Simulation summary

Q: What does r²SCAN+rVV10 give for Rb4C12(CN2) (space group #10) (species: N2 Rb)?
A: The energy required to liberate one N2 molecule is 2.96 eV per molecule, the relative mass loss Δm/m_0 for the first N2 release step is 5.3 %, the energy to give off solid Rb is 0.24 eV per Rb atom and the relative mass loss Δm/m_0 for the first Rb removal step is 15.4 %.